DFT results

With r²SCAN+rVV10, we obtain for the 121Sb Mössbauer parameters of Ca3Bi2Sb (space group #193) a δ(Sb) relative to InSb of 0.19 mm/s, an antimony nuclear quadrupole coupling e²Qq of -20.33 mm/s, a Vzz(Sb) of 46.4 ×10²¹ V/m² and a Sb quadrupolar asymmetry parameter ηQ of 0.00.
With r²SCAN, we obtain for the 121Sb Mössbauer parameters of Hf2SbAs (space group #160) a δ(Sb) relative to InSb of 1.64 mm/s, an antimony nuclear quadrupole coupling e²Qq of 0.18 mm/s, a Vzz(Sb) of -0.40 ×10²¹ V/m² and a Sb quadrupolar asymmetry parameter ηQ of 0.00.
Calculations on the 121Sb Mössbauer spectrum of HfSbTe (space group Immm) with r²SCAN+rVV10 yield a δ(Sb) relative to InSb of 0.23 mm/s, an antimony nuclear quadrupole coupling e²Qq of -11.82 mm/s, a Vzz(Sb) of 27.0 ×10²¹ V/m² and a Sb quadrupolar asymmetry parameter ηQ of 0.34.
With r²SCAN+rVV10, we obtain for the 121Sb Mössbauer parameters of C8H8CuF6N4Sb (space group #2) a δ(Sb) relative to InSb of 9.86 mm/s, an antimony nuclear quadrupole coupling e²Qq of -0.42 mm/s, a Vzz(Sb) of 0.97 ×10²¹ V/m² and a Sb quadrupolar asymmetry parameter ηQ of 0.39.
With r²SCAN, we obtain for the 121Sb Mössbauer parameters of Ag2AuSb (space group #123) a δ(Sb) relative to InSb of -1.98 mm/s, an antimony nuclear quadrupole coupling e²Qq of 3.04 mm/s, a Vzz(Sb) of -6.93 ×10²¹ V/m² and a Sb quadrupolar asymmetry parameter ηQ of 0.00.
Calculations on the 121Sb Mössbauer spectrum of MnFe2Sb2(PO4)6 (space group R-3) with r²SCAN yield a δ(Sb) relative to InSb of 9.75 mm/s, an antimony nuclear quadrupole coupling e²Qq of -0.76 mm/s, a Vzz(Sb) of 1.73 ×10²¹ V/m² and a Sb quadrupolar asymmetry parameter ηQ of 0.00.
Calculations on the 121Sb Mössbauer parameters of AgSbSO2F6 (space group #14) with r²SCAN yield a δ(Sb) relative to InSb of 9.75 mm/s, an antimony nuclear quadrupole coupling e²Qq of 0.36 mm/s, a Vzz(Sb) of -0.83 ×10²¹ V/m² and a Sb quadrupolar asymmetry parameter ηQ of 0.28.
Calculations on the 121Sb Mössbauer spectrum of Ca2LuSbO6 (space group R-3) with r²SCAN yield a δ(Sb) relative to InSb of 8.49 mm/s, an antimony nuclear quadrupole coupling e²Qq of 0.51 mm/s, a Vzz(Sb) of -1.16 ×10²¹ V/m² and a Sb quadrupolar asymmetry parameter ηQ of 0.00.
Calculations on the 121Sb Mössbauer parameters of Ba2SnBiSb (space group #59) with r²SCAN+rVV10 yield a δ(Sb) relative to InSb of -0.24 mm/s, an antimony nuclear quadrupole coupling e²Qq of -14.71 mm/s, a Vzz(Sb) of 33.5 ×10²¹ V/m² and a Sb quadrupolar asymmetry parameter ηQ of 0.47.
Calculations on the 121Sb Mössbauer parameters of CrSbS3 (space group #62) with r²SCAN+rVV10 yield a δ(Sb) relative to InSb of -5.72 mm/s, an antimony nuclear quadrupole coupling e²Qq of 8.97 mm/s, a Vzz(Sb) of -20.5 ×10²¹ V/m² and a Sb quadrupolar asymmetry parameter ηQ of 0.13.
With r²SCAN, we obtain for the 121Sb Mössbauer spectrum of Heusler Pd2MnSb (space group Fm-3m) a δ(Sb) relative to InSb of 1.29 mm/s and an antimony nuclear quadrupole coupling e²Qq of 0.00 mm/s.
Calculations on the 121Sb Mössbauer parameters of Sb2O2Se (space group #139) with r²SCAN yield a δ(Sb) relative to InSb of -8.36 mm/s, an antimony nuclear quadrupole coupling e²Qq of 3.65 mm/s, a Vzz(Sb) of -8.34 ×10²¹ V/m² and a Sb quadrupolar asymmetry parameter ηQ of 0.00.
Calculations on the 121Sb Mössbauer parameters of Sr2Pd6AuSb (space group #12) with r²SCAN yield a δ(Sb) relative to InSb of 1.73 mm/s, an antimony nuclear quadrupole coupling e²Qq of 6.13 mm/s, a Vzz(Sb) of -14.0 ×10²¹ V/m² and a Sb quadrupolar asymmetry parameter ηQ of 0.29.
With r²SCAN, we obtain for the 121Sb Mössbauer parameters of Mg8Sb (space group #139) a δ(Sb) relative to InSb of -1.05 mm/s, an antimony nuclear quadrupole coupling e²Qq of 2.96 mm/s, a Vzz(Sb) of -6.76 ×10²¹ V/m² and a Sb quadrupolar asymmetry parameter ηQ of 0.00.
Calculations on the 121Sb Mössbauer parameters of Mg14HfSb (space group #38) with r²SCAN yield a δ(Sb) relative to InSb of -0.23 mm/s, an antimony nuclear quadrupole coupling e²Qq of 5.95 mm/s, a Vzz(Sb) of -13.6 ×10²¹ V/m² and a Sb quadrupolar asymmetry parameter ηQ of 0.67.
With r²SCAN+rVV10, we obtain for the 121Sb Mössbauer parameters of GdSbI6 (space group #5) a δ(Sb) relative to InSb of -8.44 mm/s, an antimony nuclear quadrupole coupling e²Qq of 0.56 mm/s, a Vzz(Sb) of -1.27 ×10²¹ V/m² and a Sb quadrupolar asymmetry parameter ηQ of 0.36.